According to rev-vdW-DF2, a sheet of NbTi2Te6 [C2/m] (1 layer) has a calculated band gap Eg of 0.00 eV. At the DFT-HSE06 level, intermetallic Zr3Au2Zn4(001) surface [C2/m] (7.0 Å film) shows a calculated band gap Eg of 0.00 eV.